1. alpha-aluminum oxide, Mg_Al-Hf_Al, net charge 0 e: DFT (r2SCAN) q_Bader(Al) averaged over 2 atoms 3.6 Å from the defect center 2.51 e, Bader effective charge of an individual O atom at a distance of 5.2 Å from the defect center -1.67 e
2. w-aluminum nitride, C_N-C_N, net charge 0 e: DFT (r2SCAN) Bader effective charge of an individual Al atom at a distance of 1.5 Å from the defect center 2.34 e, Bader effective charge of an individual Al atom at a distance of 2.0 Å from the defect center 2.38 e, q_Bader(Al) averaged over 2 atoms 2.5 Å from the defect center 2.37 e, q_Bader(N) averaged over 2 atoms 2.8 Å from the defect center -2.40 e, q_Bader(N) averaged over 2 atoms 2.9 Å from the defect center -2.40 e, q_Bader(Al) averaged over 2 atoms 2.9 Å from the defect center 2.37 e
3. bare Al(111), surface Al atom (bonded to 9 Al, and to C of the adsorbate; 0.1 Å above the adsorbate-free surface's top heavy atom) beside reacted hexafluorobutadiene (split into 2 × F (on Al) and C4F4 (on Al)), coverage 0.91 per nm²: r2SCAN on r2SCAN+rVV10 geometries (remark: other products may be lower) ground-state q_Bader(Al) 0.79 e, q_Bader(Al) with the core hole (hole charge included) -0.38 e